First-principles data

crystal & system & theory & remark & result \\
\hline
OH-terminated α-cristobalite SiO2(101) with 4.9 OH nm⁻² as single silanols & reaction O-Ge(OMe)3* + H2O → O-Ge(OH)(OMe)2* + MeOH (co-reactant's ligand exchange; following O-H* + Ge(OMe)4 → O-Ge(OMe)3* + MeOH; the grafted Ge is bonded to one O of the surface), lateral cell size 1.63 nm² & transition-state theory on RPBE//r2SCAN+rVV10 & r2SCAN+rVV10 missed its lab check on barriers; a higher saddle may lie on the way; this method's largest rise lies between other states & log10 of the rate of crossing the barrier in s⁻¹ (from the gas at 1 Torr, per free site, 100 °C) -5.0; log10 of the rate of crossing the barrier in s⁻¹ (from the gas at 1 Torr, per free site, 200 °C) -3.5; log10 of the rate of crossing the barrier in s⁻¹ (from the gas at 1 Torr, per free site, 300 °C) -2.5; log10 of the rate of crossing the barrier in s⁻¹ (from the gas at 1 Torr, per free site, 400 °C) -1.8; log10 of the rate constant of crossing the barrier in s⁻¹ (from the adsorbed state, 100 °C) 1.7; log10 of the rate constant of crossing the barrier in s⁻¹ (from the adsorbed state, 200 °C) 4.1 \\
Cl-terminated Si(100)-(2×1), one Cl per dimer atom & etch step (*Si)SiCl3 + Br(g) → *Si• + SiBrCl3(g) (Br• breaking the last Si-Si back bond; once the site has reacted with 2 Cl2), A = 1.18 nm² per surface cell & transition-state theory on HSE06-D3(BJ)//r2SCAN+rVV10 with a ωB97M-V cluster correction & r2SCAN+rVV10 missed its lab check on barriers; a lower path may exist; includes the strain of a crowded layer; semilocal DFT tends to lower or remove radicals' barriers; without the halogen atom's spin-orbit coupling & log10 of the rate of crossing the barrier in s⁻¹ (from the gas at 1 Torr, per free site, 25 °C) -6.0; log10 of the rate of crossing the barrier in s⁻¹ (from the gas at 1 Torr, per free site, 250 °C) -1.6; log10 of the rate of crossing the barrier in s⁻¹ (from the gas at 1 Torr, per free site, 600 °C) 0.8 \\